Simulation summary

Within HSE12s, tantalum-site molybdenum in orthorhombic TaIrSi [Pnma] (on 1 of 8 sublattice sites) is found to have a density of states within about 0.4 eV of the Fermi level of 0.237 states/eV per atom.